Simulation summary

At the r2SCAN+rVV10 level, K2ZrS3 (Cmcm) shows an enthalpy of formation of -1.72 eV atom⁻¹.

According to r2SCAN shifted to the HSE06 gap, Ag3GeF9 (C2/c) has a calculated absorption onset energy minus bandgap of 0.05 eV, a direct-transition absorption onset at α = 10 × 10⁴ cm⁻¹ of 1.12 eV and a η_max of an ideal 0.5 μm thick solar cell (direct transitions only) of 30.3 %.

According to r2SCAN+rVV10, C7H4AgNO2S2 (P21/c) has a Vzz at the Ag nucleus of -15.9 ×10²¹ V/m², an asymmetry parameter of the electric field gradient at Ag of 0.75, a Vzz at the N nucleus of 5.51 ×10²¹ V/m², an asymmetry parameter of the electric field gradient at N of 0.06, a N NQCC (absolute value) of 2.72 MHz and a N NQR frequency ν_NQR (highest line) of 2.08 MHz.

At the r2SCAN+U level, CrNpF6 (C2/m) shows a calculated band gap of 1.65 eV.

At the DFT-r2SCAN level, La3Ag2Sn (Cmmm) shows a crystal density of 7.18 g/cm^3.

According to DFT-r2SCAN, Ag2SO4 (I-42m) has a 4d-projected electron count per Ag site in the occupied bands of 9.9, a centre of gravity of the occupied Ag 4d states with respect to the top of the valence band of -2.32 eV, a 3p-projected electron count per S site in the occupied bands of 1.2, a centre of gravity of the occupied S 3p states with respect to the top of the valence band of -7.89 eV, a 2p-projected electron count per O site in the occupied bands of 4.9 and a centre of gravity of the occupied O 2p states with respect to the top of the valence band of -4.75 eV.

At the DFT-HSE06 level, Cu4ZrTe4 (I-42m) shows a calculated band gap of 1.94 eV.

At the r2SCAN+rVV10 level, C26H20N6 (P-1) shows a cell volume per atom of 9.6 Å^3/atom.